Computed values

| compound | symmetry | case | functional | remark | result | experiment |
|---|---|---|---|---|---|---|
| Ti3HfO8 | C222 | Vac_O^{0} defect (site 2 of 3), 36-atom cell, from the pure elements | MACE-MPA-0 (machine-learned potential) | - | defect formation energy 4.88 eV | - |
| Cu2CaSi2 | I4/mmm | Ge_Si defect, 10% Ge | DFT (PBE) | - | lattice constant a 4.076 Å; lattice constant c 9.967 Å; mean distance from the doped site to its 5 nearest neighbours 2.478 Å; change in volume per atom 0.758 % | - |
| In4AlP3As2 | Cm | (010) surface, 6.2 Å film | DFT (PBEsol) | - | calculated smallest direct gap 0.697 eV | - |
| Si2CGe | R3m | - | DFT (PBE) | - | density of states within about 0.4 eV of the Fermi level 0.210 states/eV per atom | - |
| Ti4CN3 (11-20) surface | R-3m | 6.0 Å film | DFT (PBE) | - | mean distance to the nearest neighbour 2.013 Å; distance between the film's outermost nuclei 4.604 Å; shortest distance between two atoms 1.981 Å | - |
| TiHfO4 | Pmma | N_O defect (next to 3 Hf), 12.5% N | MS2 | - | net spin moment of the cell 1 μB; largest spin moment on one atom 0.287 μB | - |
| GaAl2P2As | Cm | - | r2SCAN meta-GGA | - | hole mass (harmonic mean over directions) 0.287 m_e | - |
| AuLaGe (11-20) surface | P6_3mc | 4.5 Å film | WC | - | work function 3.59 eV | - |
| β-Co (111) surface | - | 6.0 Å film | DFT (PBE) | doubtful: it includes the strain energy of another functional's geometry | surface energy 2.13 J/m2 | Co (Fm-3m): mean surface energy 2.282 J/m² (high temperature, near melting point) |
| VS2 | P-3m1 | sheet, 1 layer | LDA (VWN) | - | density of states within about 0.2 eV of the Fermi level 0.789 states/eV per atom | - |
| Zr2CN (110) surface | P4/mmm | 7.0 Å film | RPBE | doubtful: it includes the strain energy of another functional's geometry | surface energy 1.25 J/m2 | - |
| LiErO2 | I41/amd | (001) surface, 7.8 Å film | DFT (PBE) | - | ionization energy 3.99 eV | - |
| Ge3Si3N8 | P-6 | - | DFT (PBE) | - | calculated widest gap near the Fermi level 3.265 eV; calculated gap between filled and empty levels 3.265 eV | - |
| Si2GeSn | P-4m2 | Si_Sn^{0} defect, 32-atom cell | HSE06@PBE | - | calculated widest gap near the Fermi level 0.694 eV; calculated gap between filled and empty levels 0.694 eV | - |
| SnGe2Si11C2 | Cm | - | DFT (PBE) | - | density of states within about 0.4 eV of the Fermi level 0.152 states/eV per atom; energy of mixing from Ge3Si11C2 and Sn3Si11C2 in the Cm structure 22.89 meV/atom | - |
| GeSiO4 | Cmmm | F_O defect (next to 2 Ge and 1 Si), 1 in 16 | r2SCAN meta-GGA | - | substitution energy 2.75 eV | - |